Ag5SiO4 (space group Pnnm)
functional: r2SCANh
calculated direct band gap: 1.71 eV
calculated Eg (with SOC): 1.56 eV
density ρ: 7.42 g cm⁻³
formation energy with respect to competing phases: 3 meV atom⁻¹